Calculated properties

r²SCAN run on Pd2GaSi [P4/mmm] finished: heat of formation = -0.40 eV atom⁻¹
rSCAN run on Ge4SeTe3 [P4/mmm] finished: heat of formation = -0.01 eV atom⁻¹
GGA-PBEsol run on ZrMo₂SiC₄ [P3m1], (101̄0)-plane biaxial strain: +1% (remark: without LO-TO splitting) finished: highest phonon wavenumber at q = 0 (without LO–TO splitting) = 738 cm⁻¹
PET-OMat-S (machine-learned potential) run on CsRbHCl [R3m] finished: elastic stiffness constant C44 = 8.13 GPa, Poisson's ratio (Voigt–Reuss–Hill average) = 0.260, longitudinal acoustic velocity (polycrystalline average) = 2.538 km/s, polycrystalline shear wave velocity = 1.445 km/s, Debye temperature from elastic constants = 144.9 K
r²SCAN run on RbLi₂P [R3̄m] finished: directionally averaged hole effective mass (harmonic mean) = 0.489 mₑ
SCAN run on W₂SeS₂Te [Cm] (remark: doubtful: it includes the strain energy of another functional's geometry) finished: enthalpy of mixing ΔH_mix from the Imm2 end members W₂S₃Te and W₂Se₃Te = 6.005 meV atom⁻¹
r²SCAN run on YAuS₂ [P2/m] (remark: doubtful) finished: average electronic part of the relative permittivity = 8.046, long-wavelength index of refraction (isotropic average) = 2.837
r2SCAN+SOC run on Ti₂Ta [Cmcm] finished: volume = 17.6 Å^3/atom
r2SCAN+D3(BJ) run on TiPt₂Se₆ [P3̄m1], at 8 GPa finished: min. optical phonon freq. at Γ (imag. as negative) = 45.66 cm⁻¹
r²SCAN run on Hf₂PdSb₃ [P4̄m2] finished: volume = 22.1 Å^3/atom
PET-OMat-S+D3(BJ) (machine-learned potential) run on Li₂CdGeSe₂Te₂ [Fmm2], +2% biaxial (010) strain at constant perpendicular cell length finished: min. optical phonon freq. at Γ (imag. as negative) = 39.19 cm⁻¹
r2SCAN+D3(BJ)-ATM+SOC run on BaPdO₃ [P6₃mc], +1.2% uniaxial strain parallel to [112̄0] finished: total energy per atom referenced to zero strain = 0.732 meV atom⁻¹, longitudinal stress in uniaxial tension (+) or compression (−) = 1.294 GPa
GGA-PBEsol run on ordered Mg₀.₄Cd₀.₆Te [R3m], (101̄0)-plane biaxial strain: -1% finished: volume = 33.5 Å^3/atom
GGA-PBEsol run on TiS [P63/mmc], -2.4% uniaxial strain along [1-100] finished: N(E) within ~0.2 eV of E_F = 0.495 states/eV per atom, mean carrier speed at the Fermi energy = 2.799 10⁵ m/s, total energy per atom referenced to zero strain = 4.206 meV atom⁻¹, longitudinal stress in uniaxial tension (+) or compression (−) = -4.459 GPa
optB88-vdW run on Ag₅Cu [P4/mmm] finished: volume = 16.7 Å^3/atom
r2SCAN+D3(BJ) run on Sc₂SiGeTe₆ [R3] finished: heat of formation = -0.80 eV atom⁻¹